DFT results

Calculations on tetragonal CaNiN (space group P42/mmc) (double counting: following, bands: pbesol, kelvin: 600) with PBEsol+DMFT at 600 K, paramagnetic yield a DMFT-calculated electronic gap of the paramagnet of 0.0 eV, a DMFT Sommerfeld coefficient per mole of formula units of 5.4 mJ/(mol K²), a maximum persistent local moment μ_loc (one Cartesian component, paramagnetic DMFT) of 0.20 μB and a maximum instantaneous local moment along a single axis (DMFT) of 1.03 μB. With DFT-r2SCAN, we obtain for rhombohedral Mn6Fe (space group R-3) a highest magnetic moment on any atom of 3.59 μB, a saturation magnetization of 0.00 T, a modulus of the electron spin polarization P(EF) of 0.00 % and a lowest energy among non-FM spin configurations, referenced to FM of -182 meV per magnetic atom. Calculations on tetragonal Pt8CrO4(SO4)7 (space group P-4) with DFT-r2SCAN yield a mass per unit volume of 5.86 g/cm³, a ΔE vs. competing phases of 42 meV atom⁻¹ and an E_coh of 4.37 eV per atom. Calculations on monoclinic La2PdS5 (space group Pc) with r2SCAN+rVV10 yield a magnetic moment per atom of 0.00 Bohr magnetons per atom. Calculations on orthorhombic TiIr2O6 (space group Pbcn) with DFT-r2SCAN yield a highest magnetic moment on any atom of 0.23 μB, a saturation magnetization of 0.00 T and a lowest energy among non-FM spin configurations, referenced to FM of -4 meV per magnetic atom. With r2SCAN+U, we obtain for cubic Ni2TiO4 (space group Fd-3m) a K0 of 196 GPa. Calculations on monoclinic IrWO5 (space group P21/c) with r2SCAN+rVV10 (remark: the magnetic order is undecided) yield a highest magnetic moment on any atom of 0.41 μB, a saturation magnetization of 0.15 T, a modulus of the electron spin polarization P(EF) of 41 % and a lowest energy among non-FM spin configurations, referenced to FM of 0.0 meV per magnetic atom. With r2SCAN+rVV10, we obtain for monoclinic Sn3Se5 (space group Pm) a magnetic moment per atom of 0.00 Bohr magnetons per atom.